r2SCAN with semicore states predicts that an O atom (bonded to 3 In and 1 Ga at 1.95 to 2.19 Å) in low-density a-InGaZnO4 (ρ = 5.53 g/cm³) (no defects, quench #3) (remark: such values missed their lab check; a learned potential made the glass) has a ¹⁷O QCC (C_Q) of -2.40 MHz. r2SCAN with semicore states gives an O atom (bonded to 2 In, 1 Ga and 1 Zn at 1.85 to 2.42 Å) in amorphous In-Ga-Zn oxide (In:Ga:Zn = 2:2:1) (defect-free, quenched sample 7) (remark: such values missed their lab check; a learned potential made the glass; the sign means little, as η is near 1) a ¹⁷O QCC (C_Q) of 2.36 MHz. r²SCAN predicts that an O atom (bonded to 4 Zn; to 5 Zn without the defect; 3.94 Å from the defect) at an O vacancy holding one H (charge -1; as H on metal; the missing O was bonded to 4 Zn; nearest metals Zn at 1.8 Å, Zn at 1.8 Å, Zn at 2.2 Å, Zn at 2.7 Å and Zn at 3.3 Å) in a-Ga-Zn-O (cation ratio Ga:Zn = 1:5) (remark: such values missed their lab check; a learned potential made the glass; metals trap two of the electrons, and in HSE06 such forms are almost never as stable as charge +1; the sign means little, as η is near 1) has a ¹⁷O QCC (C_Q) of -1.96 MHz and an EFG asymmetry parameter η of 0.91. r²SCAN predicts that an O atom (bonded to 1 In and 2 Ga; 3.50 Å from the defect) at interstitial H (charge -1; as H on metal; nearest metals Ga at 1.7 Å, Ga at 1.8 Å, Ga at 2.3 Å, Ga at 2.8 Å and In at 3.3 Å) in a-In-Ga-O (cation ratio In:Ga = 1:5) (remark: such values missed their lab check; a learned potential made the glass; usually not the lowest form at this charge) has a ¹⁷O QCC (C_Q) of 5.57 MHz and an EFG asymmetry parameter η of 0.24. LAK on r2SCAN geometries predicts that an O atom (bonded to 1 In, 1 Ga and 2 Zn at 1.93 to 2.13 Å) in amorphous In-Ga-Zn-O (In:Ga:Zn = 4:1:1) (no defects, quench #4) (remark: such values missed their lab check; a learned potential made the glass) has a ¹⁷O QCC (C_Q) of 2.28 MHz. r²SCAN predicts that an O atom (bonded to 1 In, 2 Ga and 1 Zn; 3.71 Å from the defect) at interstitial H (charge +1; as a hydroxyl; nearest metals Zn at 2.3 Å, Ga at 2.5 Å, Zn at 2.5 Å, In at 2.6 Å and Zn at 2.9 Å) in amorphous In-Ga-Zn-O (In:Ga:Zn = 1:1:4) (remark: such values missed their lab check; a learned potential made the glass; includes a lasting rearrangement of the glass) has a ¹⁷O QCC (C_Q) of 1.45 MHz and an EFG asymmetry parameter η of 0.58. LAK on r2SCAN geometries gives an O atom (bonded to 2 In, 1 Ga and 1 Zn; 3.26 Å from the defect) at an O vacancy holding one H (charge +1; as H on metal; the missing O was bonded to 3 In and 1 Ga; nearest metals Ga at 2.1 Å, In at 2.2 Å, In at 2.3 Å, In at 2.6 Å and Zn at 3.6 Å) in amorphous In-Ga-Zn oxide (In:Ga:Zn = 3:2:1) (remark: such values missed their lab check; a learned potential made the glass) a ¹⁷O QCC (C_Q) of -3.46 MHz. r2SCAN with semicore states predicts that an O atom (bonded to 3 In at 2.05 to 2.13 Å) in amorphous In-Ga-Zn-O (In:Ga:Zn = 2:1:1) (no defects, quench #6) (remark: such values missed their lab check; a learned potential made the glass) has a ¹⁷O QCC (C_Q) of 4.53 MHz. LAK on r2SCAN geometries predicts that an O atom (bonded to 2 In, 1 Ga and 1 Zn; 3.34 Å from the defect) at an O vacancy holding two H (charge +2; as one H on metal and a hydroxyl; the missing O was bonded to 1 In, 1 Ga and 1 Zn; nearest metals Ga at 2.1 Å, Zn at 2.5 Å, In at 2.7 Å, Zn at 3.3 Å and Ga at 3.5 Å) in amorphous In-Ga-Zn-O (In:Ga:Zn = 1:3:6) (remark: such values missed their lab check; a learned potential made the glass) has a ¹⁷O QCC (C_Q) of 4.07 MHz. r²SCAN predicts that an O atom (bonded to 3 In and 2 Zn; 2.49 Å from the defect) at interstitial H (charge +1; as a hydroxyl; nearest metals Zn at 2.2 Å, Zn at 2.5 Å, In at 2.6 Å, In at 2.7 Å and Ga at 2.9 Å) in amorphous In-Ga-Zn-O (In:Ga:Zn = 5:1:6) (remark: such values missed their lab check; a learned potential made the glass) has a ¹⁷O QCC (C_Q) of -1.59 MHz and an EFG asymmetry parameter η of 0.64. LAK on r2SCAN geometries predicts that an O atom (bonded to 3 Ga at 1.82 to 2.01 Å) (the higher in coupling of 2 such) in amorphous form of Ga2O3 (no defects, quench #4) (remark: such values missed their lab check; a learned potential made the glass) has a ¹⁷O QCC (C_Q) of 5.91 MHz. HSE06 on r2SCAN geometries predicts that an O atom (bonded to 3 In; to 4 In without the defect; 1.83 Å from the defect) at an O vacancy (charge +2; the missing O was bonded to 4 In; nearest metals In at 2.1 Å, In at 2.2 Å, In at 2.3 Å, In at 2.3 Å and In at 3.4 Å) in a-In-Zn-O (cation ratio In:Zn = 5:1) (remark: such values missed their lab check; a learned potential made the glass; includes a lasting rearrangement of the glass) has a ¹⁷O QCC (C_Q) of 4.97 MHz. HSE06 on r2SCAN geometries gives an O atom (bonded to 1 In and 2 Ga; 2.86 Å from the defect) at an O vacancy holding two H (charge 0; as two H on metals; the missing O was bonded to 1 In and 2 Ga; nearest metals Ga at 2.1 Å, Ga at 2.4 Å, In at 2.5 Å, Ga at 2.9 Å and Ga at 3.3 Å) in amorphous In-Ga-Zn-O (In:Ga:Zn = 1:4:1) (remark: such values missed their lab check; a learned potential made the glass) a ¹⁷O QCC (C_Q) of 6.07 MHz. LAK on r2SCAN geometries predicts that an O atom (bonded to 1 In, 1 Ga and 1 Zn at 1.78 to 2.08 Å) in amorphous In-Ga-Zn oxide (In:Ga:Zn = 1:2:1) (defect-free, quenched sample 1) (remark: such values missed their lab check; a learned potential made the glass) has a ¹⁷O QCC (C_Q) of 4.50 MHz. HSE06 on r2SCAN geometries gives an O atom (bonded to 2 In and 2 Ga; 3.30 Å from the defect) at interstitial H (charge +1; as a hydroxyl; nearest metals Ga at 2.4 Å, In at 2.6 Å, Ga at 2.9 Å, In at 3.0 Å and In at 3.2 Å) in a-In-Ga-O (cation ratio In:Ga = 1:1) (remark: such values missed their lab check; a learned potential made the glass) a ¹⁷O QCC (C_Q) of 2.95 MHz. r²SCAN gives an O atom (bonded to 2 Ga and 1 Zn; 3.87 Å from the defect) at an O vacancy holding two H (charge +2; as one H on metal and a hydroxyl; the missing O was bonded to 2 Ga and 1 Zn; nearest metals Ga at 1.8 Å, Ga at 1.9 Å, Zn at 2.3 Å, Zn at 2.7 Å and Zn at 3.6 Å) in a-Ga-Zn-O (cation ratio Ga:Zn = 1:2) (remark: such values missed their lab check; a learned potential made the glass) a ¹⁷O QCC (C_Q) of 5.63 MHz and an EFG asymmetry parameter η of 0.07. HSE06 on r2SCAN geometries predicts that an O atom (bonded to 3 In and 1 Zn; 3.80 Å from the defect) at interstitial H (charge -1; as H on metal; nearest metals Zn at 1.8 Å, In at 1.9 Å, In at 2.8 Å, Zn at 3.1 Å and Ga at 3.3 Å) in amorphous In-Ga-Zn oxide (In:Ga:Zn = 3:1:2) (remark: such values missed their lab check; a learned potential made the glass; usually not the lowest form at this charge; the sign means little, as η is near 1) has a ¹⁷O QCC (C_Q) of 1.35 MHz. r2SCAN with semicore states predicts that an O atom (bonded to 3 In and 1 Ga at 1.83 to 2.33 Å) in amorphous In-Ga-Zn-O (In:Ga:Zn = 3:1:1) (no defects, quench #4) (remark: such values missed their lab check; a learned potential made the glass) has a ¹⁷O QCC (C_Q) of -2.93 MHz. HSE06 on r2SCAN geometries predicts that an O atom (bonded to 2 Ga and 2 Zn; 2.76 Å from the defect) at an O vacancy holding one H (charge +1; as H on metal; the missing O was bonded to 1 In and 2 Ga; nearest metals Ga at 1.8 Å, In at 2.1 Å, Ga at 2.8 Å, Ga at 3.2 Å and Ga at 3.2 Å) in amorphous In-Ga-Zn oxide (In:Ga:Zn = 1:3:2) (remark: such values missed their lab check; a learned potential made the glass) has a ¹⁷O QCC (C_Q) of -2.35 MHz. LAK on r2SCAN geometries gives an O atom (bonded to 2 In and 1 Zn at 1.98 to 2.11 Å) in amorphous In-Ga-Zn oxide (In:Ga:Zn = 5:1:3) (defect-free, quenched sample 1) (remark: such values missed their lab check; a learned potential made the glass) a ¹⁷O QCC (C_Q) of 5.10 MHz. r²SCAN gives an O atom (bonded to 3 In; 2.81 Å from the defect) at interstitial H (charge -1; as a hydroxyl; nearest metals In at 2.5 Å, In at 2.6 Å, In at 2.8 Å, In at 2.8 Å and Zn at 3.4 Å) in amorphous In-Ga-Zn-O (In:Ga:Zn = 10:1:1) (remark: such values missed their lab check; a learned potential made the glass; it may ionize in a larger cell; metals trap two of the electrons, and in HSE06 such forms are almost never as stable as charge +1) a ¹⁷O QCC (C_Q) of 4.99 MHz and an EFG asymmetry parameter η of 0.43. r2SCAN with semicore states predicts that an O atom (bonded to 1 In and 3 Zn at 1.92 to 2.31 Å) in amorphous In-Ga-Zn-O (In:Ga:Zn = 1:1:2) (no defects, quench #3) (remark: such values missed their lab check; a learned potential made the glass) has a ¹⁷O QCC (C_Q) of -1.17 MHz. LAK on r2SCAN geometries gives an O atom (bonded to 3 In and 1 Ga at 1.96 to 2.33 Å) in amorphous In-Ga oxide (In:Ga = 3:1) (defect-free, quenched sample 2) (remark: such values missed their lab check; a learned potential made the glass) a ¹⁷O QCC (C_Q) of 2.59 MHz.